First-principles data

additional tungsten atom in the amorphous Si4O5N2 matrix, defect charge +3, E_F at mid-gap, mean over cells (lowest-energy site in each) by r2SCAN+rVV10 on r2SCAN geometries (remark: not checked against measurements; a learned potential made the glass) => heat of solution relative to bulk W 8.14 eV, solution energy relative to an isolated W atom -0.21 eV
W(CO)6/β-Si3N4(0001) adsorption system, bare surface, coverage 0.67 × 10¹⁴ cm⁻², molecular state by RPBE-D3//r2SCAN+rVV10 (remark: not checked against measurements; the surface is metastable, as it has a lower form) => E_ads (negative for stable adsorption) -3.81 eV
rock-salt magnesia, pair made of substitutional sodium on the magnesium site and substitutional sodium on the magnesium site, charge 0, spin 1, about D2h symmetry, nucleus: Mg with 6 O at 2.03 to 2.12 Å, 2.05 Å from the atom with the most spin, mean of 4 alike by DD-PBE0 on HSE06 geometries (remark: HSE06, which gave the structure, may spread the hole too far; the isotropic part lacks core polarization) => isotropic part of the ²⁵Mg hyperfine tensor 2.70 MHz, axial component b of the ²⁵Mg hyperfine tensor (A_∥ = A_iso + 2b) -0.30 MHz
outward C diffusion at the Ni-terminated (100) facet of δ-Ni2Si, axes b < a < c, 1.9 C atoms/nm², from its most stable site 2.15 to 4.3 Å deep to that up to 2.15 Å deep by r2SCAN+rVV10 on rescaled rev-vdW-DF2 geometries (remark: not checked against measurements; the saddle leads to a state with a displaced host atom) => overall activation energy (no ZPE) 0.70 eV
SiH2I2* → SiH2I* + I* on Co/Si-terminated CoSi(100) with 3.2 Me-amd per nm², 1.56 nm² cell, Me-amd: N,N'-dimethylacetamidinate by rev-vdW-DF2 (remark: this method missed its lab check on clean surfaces' barriers; the layer has a lower arrangement that the search missed; the saddle has no imaginary mode on a rigid slab; the saddle is mainly another motion than the bond's breaking; it binds differently on the clean surface; the clean surface's cell may differ in width) => transition-state destabilisation relative to the clean surface, both energies referenced to the gas (positive = less stable) 2.21 eV
otherwise clean (10-10) surface of GaN subjected to −1.5% strain in the surface plane, reaction CH3* + H* → CH4(g) (recombinative desorption) at two bonded surface atoms (Ga-CH3 and N-H), surface cell area 1.28 nm² by ωB97M-V//r2SCAN+rVV10 (remark: r2SCAN+rVV10 missed its lab check on barriers) => forward reaction barrier, E_a,fwd 2.64 eV, reverse activation barrier measured from the adsorbed final state 1.14 eV
a-InZnO (In:Zn = 1:3), O atom (bonded to 2 In and 1 Zn; to 2 In and 2 Zn without the defect; 2.19 Å from the defect) at an O vacancy (charge +2; the missing O was bonded to 2 In and 2 Zn; nearest metals In at 2.4 Å, In at 2.5 Å, Zn at 2.5 Å, Zn at 2.9 Å and Zn at 2.9 Å) by r2SCAN meta-GGA (remark: not checked against measurements; a learned potential made the glass; without the cell's charged background, about 0.2 eV higher per unit of positive charge; with the core hole its sign may differ) => initial-state O 1s binding energy relative to the average for oxygen in the defect-free film 0.28 eV, initial-state O 1s core-level binding energy shift relative to the same atom in the defect-free structure 0.02 eV
regular Hf-O bond near the interface of HfO2-covered GaN(0001), 1.4 Å into the amorphous HfO2 from interface 1, the Ga face, (0001), of GaN against HfO2, total charge 0, reaction: among the atoms of Hf-O + H2, a step that breaks H-H and forms O-H, Hf-H and Hf-H by RPBE (remark: one path at one site in one model; a more direct path may be much lower; not checked against measurements) => activation energy of the forward reaction 0.95 eV, reverse barrier 1.00 eV
HfZrO4 in Pc, Al on Zr's site next to a vacancy of O, polar orthorhombic phase, Hf and Zr in alternate (001) planes, charge 0, spin 1/2, on the O site with 2 Hf and 2 Zr at a mean 2.19 Å, about C1 symmetry by DD-PBE0 on HSE06 geometries => spin population summed over all Al atoms 0.00 electrons, spin population summed over all Hf atoms 0.32 electrons, spin population summed over all O atoms 0.31 electrons, spin population summed over all Zr atoms 0.37 electrons
TiN(100) surface with one Ti atom 4.2 Å below it replaced by I by r2SCAN+rVV10 on rescaled rev-vdW-DF2 geometries (remark: the same calculation in rev-vdW-DF2 missed its lab check on pure metals) => reaction energy for substituting I for Ti, consuming HI(g) and yielding ½ H2(g) and Ti(s) 11.99 eV
amorphous InGaZnO_x (In/Ga/Zn molar ratio 3/1/2), O atom (bonded to 1 In and 2 Ga; 2.90 Å from the defect) at an O vacancy (charge 0; the missing O was bonded to 2 In, 1 Ga and 1 Zn; nearest metals In at 1.7 Å, Ga at 1.8 Å, In at 2.7 Å, Zn at 2.7 Å and Ga at 3.6 Å) by r2SCAN meta-GGA (remark: such values missed their lab check; a learned potential made the glass) => NQCC C_Q for ¹⁷O 5.29 MHz, asymmetry η_Q of the quadrupole coupling tensor 0.88
dissociation of adsorbed Al(CH3)2Cl into adsorbed Al(CH3)2 and Cl on PF3-precovered Al/Ir-terminated IrAl(110) (2.9 PF3/nm²), 1.02 nm² surface supercell by r2SCAN+rVV10//rev-vdW-DF2 (remark: the same calculation in rev-vdW-DF2 missed its lab check on clean surfaces' barriers; no saddle was found on the path; the clean surface's value is doubtful) => ΔE_max of the proposed path (covered − clean surface, gas-phase reference) 0.15 eV